First-principles data

Task: estimate the harmonic transition-state theory on optB88-vdW//rev-vdW-DF2 result for the decomposition of surface-bound SiHI2 to surface-bound SiHI and iodine adatom on Mo(111) (remark: the same calculation in rev-vdW-DF2 missed its lab check on barriers; the saddle is mainly another motion than the bond's breaking; a reactant or product has no intact minimum; further bonds break past the saddle).
Answer: log10 of the forward rate constant in s⁻¹ (200 °C) 12.0, log10 of the forward rate constant in s⁻¹ (300 °C) 12.1 and log10 of the forward rate constant in s⁻¹ (400 °C) 12.1

Q: What does harmonic transition-state theory on r2SCAN+rVV10//rev-vdW-DF2 give for the reaction RuCl* + H* → Ru* + HCl* on Ru(0001) (remark: the same calculation in rev-vdW-DF2 missed its lab check on barriers; probably too high; only an estimate, as no saddle converged)?
A: The log10 of the forward rate constant in s⁻¹ (200 °C, per site at unit coverages) is -8.2, the log10 of the forward rate constant in s⁻¹ (300 °C, per site at unit coverages) is -4.1, the log10 of the forward rate constant in s⁻¹ (400 °C, per site at unit coverages) is -1.3 and the log10 of the backward rate constant in s⁻¹ (300 °C, per site at unit coverages) is 12.5.